{"formula": "BaPd2S4", "sg": "P21/m", "case": "(001) surface, ending in half a plane of Ba2S2 over S", "xc": "r2SCAN meta-GGA", "outer atoms move out from slab middle (S) [Å]": 0.00, "outer atoms move out from slab middle (Ba) [Å]": -0.68}
{"formula": "Ag1 F6 O2 S1 Sb1 (10-1) surface", "sg": "P21/c", "case": "outermost layer 4 F, subsurface F", "xc": "r2SCAN meta-GGA", "outer atoms move out from slab middle (F) [Å]": -0.08}
{"formula": "ordered Cd0.5Zn0.5Te (101) surface", "sg": "I-42d", "case": "outermost layer half a layer of Te, subsurface Zn", "xc": "r²SCAN+rVV10", "outer atoms move out from slab middle (Te) [Å]": 0.19}
{"formula": "B2 Eu2 Ge1 O8 (001) surface", "sg": "Pbcn", "case": "outermost layer B, subsurface half a layer of Ge, 2 O and O", "xc": "r2SCAN meta-GGA", "outer atoms move out from slab middle (B) [Å]": 0.22}
{"formula": "Ta3AlC2 MAX phase (10-10) surface", "case": "outermost layer C (out of TaC), subsurface Ta (out of TaC) and TaAl", "xc": "r2SCAN meta-GGA", "outer atoms move out from slab middle (C) [Å]": -0.17}
{"formula": "tin sesquiselenide (100) surface", "sg": "Pnma", "case": "outermost layer Sn (out of SnSe), subsurface Se (out of SnSe), Se, Sn (out of SnSe), Se (out of SnSe) and SnSe", "xc": "r²SCAN+rVV10", "outer atoms move out from slab middle (Sn) [Å]": -0.03}
{"formula": "Ru2 Sc3 Sn1 (101) surface", "sg": "P4/mmm", "case": "outermost layer Ru, subsurface Sc", "xc": "r2SCAN meta-GGA", "outer atoms move out from slab middle (Ru) [Å]": -0.38}
{"formula": "PtHg4", "sg": "Im-3m", "case": "(110) surface, ending in half a plane of Hg over PtHg2", "xc": "r2SCAN meta-GGA", "outer atoms move out from slab middle (Hg) [Å]": 0.42}
{"formula": "K1 O6 Se2 Y1 (101) surface", "sg": "Pnma", "case": "outermost layer O, subsurface 2 K", "xc": "r2SCAN meta-GGA", "outer atoms move out from slab middle (O) [Å]": -0.19}
{"formula": "As2 Ca1 O8 Sn1 (001) surface", "sg": "C2/m", "case": "outermost layer half a layer of Ca, subsurface O", "xc": "r2SCAN meta-GGA", "outer atoms move out from slab middle (Ca) [Å]": -0.38}
{"formula": "As4 Ca5 P4 (131) surface", "sg": "C2/m", "case": "outermost layer P, subsurface As", "xc": "r2SCAN meta-GGA", "outer atoms move out from slab middle (P) [Å]": -0.66}
{"formula": "Bi1 O1 Se1 (101) surface", "sg": "I4/mmm", "case": "outermost layer Bi, subsurface O", "xc": "r2SCAN meta-GGA", "outer atoms move out from slab middle (Bi) [Å]": -0.23}
{"formula": "potassium borohydride (110) surface", "sg": "P42/nmc", "case": "outermost layer 2 H, subsurface KB", "xc": "r2SCAN meta-GGA", "outer atoms move out from slab middle (H) [Å]": 0.02}
{"formula": "Fe1 Sc6 Te2 (10-10) surface", "sg": "P-62m", "case": "outermost layer Sc, subsurface Te", "xc": "r2SCAN meta-GGA", "outer atoms move out from slab middle (Sc) [Å]": -0.26}
{"formula": "double perovskite Ba2NiMoO6", "sg": "Fm-3m", "case": "(110) surface, ending in 2 O over Ba2NiMoO2", "xc": "r²SCAN+U", "outer atoms move out from slab middle (O) [Å]": -0.08}
{"formula": "L12 FeNi3", "sg": "Pm-3m", "case": "(111) surface, ending in FeNi3 over FeNi3", "xc": "r2SCAN meta-GGA", "outer atoms move out from slab middle (Fe) [Å]": -0.03, "outer atoms move out from slab middle (Ni) [Å]": -0.05}
{"formula": "Pd1 Pu1 (100) surface", "sg": "Pnma", "case": "outermost layer Pd, subsurface Pu", "xc": "r2SCAN meta-GGA", "outer atoms move out from slab middle (Pd) [Å]": -0.34}
{"formula": "Y6IrI10", "sg": "P-1", "case": "(011) surface, ending in I over I (out of YI), I, Y (out of YI), Y and Y", "xc": "r²SCAN+rVV10", "outer atoms move out from slab middle (I) [Å]": 0.06}
{"formula": "C2 O6 Rb1 Sm1 (001) surface", "sg": "C2/c", "case": "outermost layer O, subsurface O and O", "xc": "r2SCAN meta-GGA", "outer atoms move out from slab middle (O) [Å]": 0.00}
{"formula": "Au1 In1 La1 (10-10) surface", "sg": "P-62m", "case": "outermost layer La, subsurface Au", "xc": "r2SCAN meta-GGA", "outer atoms move out from slab middle (La) [Å]": -0.23}
{"formula": "Mg4 N12 O1 P6 (110) surface", "sg": "I-43m", "case": "outermost layer half a layer of P, subsurface 2 N", "xc": "r2SCAN meta-GGA", "outer atoms move out from slab middle (P) [Å]": -0.43}
{"formula": "La4CoSnBi", "sg": "Cmcm", "case": "(010) surface, ending in La over La and SnBi", "xc": "r2SCAN meta-GGA", "outer atoms move out from slab middle (La) [Å]": -0.17}
{"formula": "Rb2ZnI4", "sg": "P21/m", "case": "(001) surface, ending in Rb over I", "xc": "r²SCAN+rVV10", "outer atoms move out from slab middle (Rb) [Å]": -0.26}
{"formula": "Ba3P2O", "sg": "Pbam", "case": "(010) surface, ending in Ba over O", "xc": "r²SCAN+rVV10", "remark": "The ionisation energy lies outside the usual range, so it may be wrong", "outer atoms move out from slab middle (Ba) [Å]": -0.03}
{"formula": "Cs", "sg": "Im-3m", "case": "(211) surface, ending in half a plane of Cs over Cs", "xc": "r2SCAN meta-GGA", "outer atoms move out from slab middle (Cs) [Å]": -0.09}
{"formula": "ScAlCO", "sg": "R-3m", "case": "(01-12) surface, ending in Al over O", "xc": "r2SCAN meta-GGA", "outer atoms move out from slab middle (Al) [Å]": -0.35}
{"formula": "Co1 Sn1 Tm1 (101) surface", "sg": "Pnma", "case": "outermost layer TmSn, subsurface Tm", "xc": "r2SCAN meta-GGA", "outer atoms move out from slab middle (Sn) [Å]": 0.05, "outer atoms move out from slab middle (Tm) [Å]": -0.14}
{"formula": "C14 MgCo2", "sg": "P63/mmc", "case": "(10-11) surface, ending in half a plane of Co over MgCo", "xc": "r2SCAN meta-GGA", "outer atoms move out from slab middle (Co) [Å]": -0.18}
{"formula": "Cu(BF4)2", "sg": "C2/m", "case": "(110) surface, ending in F over F and B", "xc": "r²SCAN+rVV10", "outer atoms move out from slab middle (F) [Å]": 0.01}
{"formula": "cubic lanthanum oxide (111) surface", "sg": "Ia-3", "case": "outermost layer 3 O, subsurface 3 O and 3 O", "xc": "r2SCAN meta-GGA", "outer atoms move out from slab middle (O) [Å]": -0.16}
{"formula": "Ba2ZrTiO6", "sg": "Fm-3m", "case": "(210) surface, ending in half a plane of Ba2O2 over ZrTiO4", "xc": "r2SCAN meta-GGA", "outer atoms move out from slab middle (O) [Å]": -0.17, "outer atoms move out from slab middle (Ba) [Å]": 0.04}
{"formula": "La2YMg6", "sg": "P6/mmm", "case": "(10-10) surface, ending in LaMg2 over YMg2", "xc": "r2SCAN meta-GGA", "outer atoms move out from slab middle (Mg) [Å]": -0.02, "outer atoms move out from slab middle (La) [Å]": -0.06}